Computed values

r2SCAN meta-GGA run on zinc-blende aluminium phosphide(110) surface, 13.5 Å slab finished: surface energy = 1.04 J/m2